crystal	space group	case	method	nearest-neighbour Na–N distance, charge state 0 [angstrom]	Δr(Na) from the lattice site, q = 0 [angstrom]
monoclinic GaAl₇N₈	Cm	Na(Al) center, atomically ordered alloy, substitution at the 2a Wyckoff site, 4 neighbouring N atoms, average site–N distance 1.90 Å	HSE06	2.17	0.06